## Nb3S5 in P1, holes
HSE06 with spin–orbit coupling results
Seebeck coefficient at 900 K (doping 1e+18 per cm³): 70 μV/K
Seebeck coefficient at 900 K (doping 1e+19 per cm³): 70 μV/K
Seebeck coefficient at 900 K (doping 1e+20 per cm³): 74 μV/K
Seebeck coefficient at 900 K (doping 1e+21 per cm³): 47 μV/K